Crystal	Symmetry	Functional	Remark	Formation energy [eV per atom]
cubic Ca2ScBiO6 (calcium scandium bismuth oxide)	Fm-3m	SevenNet-0 (machine-learned potential)	-	-2.29
hexagonal intermetallic Sc3RuCoGa4	P-6	MS0	doubtful: it includes the strain energy of another functional's geometry	-0.65
trigonal MnRaTeO6	P312	PBEsol	-	-1.89
tetragonal BaMgTe2 (barium magnesium telluride)	P4/mmm	PBEsol	-	-1.08